First-principles data

Formula & Space group & Functional & Frequency of the lowest Γ-point optical mode (negative values denote imaginary frequencies) [cm⁻¹] \\
\hline
La2Cu2Ga intermetallic & P4/mbm, no. 127 & SevenNet-l3i5 (machine-learned potential) & 39.18 \\
ScPtNiSn intermetallic & F-43m, no. 216 & PET-OMat-S (machine-learned potential) & 35.50 \\
Hf3Se4Te2 & C2/m & rVV10 & 48.06 \\
scandium bismuth aluminum oxide (ScBi2AlO6) & P21/c, no. 14 & PBEsol & 60.99 \\
Co4Pt2Cu intermetallic & R-3m, no. 166 & PET-OMat-S (machine-learned potential) & 43.05 \\
Sc3NiGa3Ge2 & P-62m & PBEsol & 116.7 \\
hafnium tin carbide (Hf6SnC) & R-3, no. 148 & PET-OMAD-S (machine-learned potential) & 76.53 \\
Mg2Zn3SSe4 & Cm & PET-OMat-S (machine-learned potential) & 48.19 \\
yttrium ruthenium phosphide (YRu4P2) & P42/mnm, no. 136 & PBEsol & 73.98 \\
Ta2Nb2Ru intermetallic & I4/mmm, no. 139 & SevenNet-l3i5 (machine-learned potential) & 64.51 \\
barium tin phosphide (Ba4SnP) & P4/mmm, no. 123 & PBEsol & 35.85 \\
ScPdP & Pnma & MACE-MPA-0 (machine-learned potential) & 80.54 \\